We ran r2SCAN+rVV10 on a Si atom (bonded to 2 H and 2 Cl, and to O of the surface) of intact adsorbed SiH2Cl2 on hydroxylated wurtzite ZnO(0001), with 5.6 bridging OH per nm² (coverage 0.92 per nm²) (remark: the slab has an unscreened polarization field; at best metastable, as a reacted form is lower; a bond of the surface opens) and found that its shortest Si–H bond length is 1.47 Å, its d_max(Si–H) is 1.51 Å, its shortest Si–Cl bond length is 2.19 Å, its d_max(Si–Cl) is 2.29 Å, its bond length between adsorbate Si and surface O is 1.72 Å and its perpendicular height above the outermost heavy atom of the adsorbate-free substrate is 1.6 Å. When a Si atom (bonded to 3 H and N; one of 3 alike) of intact adsorbed trisilylamine on bare β-Si3N4 (0001) surface (coverage 0.67 × 10¹⁴ cm⁻²) is calculated with r2SCAN+rVV10 (remark: the surface is metastable, as it has a lower form; at best metastable, as a reacted form is lower), the shortest Si–H bond length is 1.47 Å, the d_max(Si–H) is 1.54 Å, the interatomic distance between bonded Si and N atoms is 1.73 Å and the perpendicular height above the outermost heavy atom of the adsorbate-free substrate is 1.9 Å.